DFT results

Calculations on the (010) facet of Pd6Cu5Ge (space group Cmmm) (18.9 Å slab) with HSE06 (remark: doubtful: it includes the strain energy of another functional's geometry) yield a surface energy of 1.4 J m⁻².

With HSE06, we obtain for the (001) surface of Nb2W2Mo3 (space group C2/m) (14.1 Å film) (remark: doubtful: it includes the strain energy of another functional's geometry) a surface energy of 3.7 J m⁻².

Calculations on the (010) facet of FeSeS (space group P21/c) (11.0 Å slab) with r2SCAN yield a surface energy of 1.2 J m⁻².

With PBEsol, we obtain for the (010) facet of SbGaS2Te (space group Cc) (9.3 Å slab) a surface energy of 0.1 J m⁻².

With HSE06, we obtain for the (0001) facet of Ca2Pd6Si (space group R-3m) (15.1 Å slab) (remark: doubtful: it includes the strain energy of another functional's geometry) a surface energy of 1.2 J m⁻².

Calculations on the (001) facet of PtAu4Ag4 (space group I4/mmm) (8.2 Å slab) with HSE06 (remark: doubtful: it includes the strain energy of another functional's geometry) yield a surface energy of 1.0 J m⁻².

With PET-OMat-S (machine-learned potential), we obtain for the (001) facet of Al5Se8 (space group F-43m) (15.6 Å slab) a surface energy of 0.0 J m⁻².

Calculations on the (001) facet of Pd8GaTe2 (space group P-1) (12.7 Å slab) with r2SCAN (remark: doubtful: the cells may differ in a second way, such as a distortion that only some of them made, so their differences needn't come from the stated change) yield a surface energy of 0.8 J m⁻².